Computed values

At the evGW0 from r2SCAN level, orthorhombic SeF4 in P2_12_12_1 shows an evGW0 direct band gap of 8.83 eV. According to r²SCAN, the (10-14) surface of rhombohedral Cd7Pb2 in R-3m (remark: perhaps lowered by a distortion) has a γ_surf of 0.4 J/m2.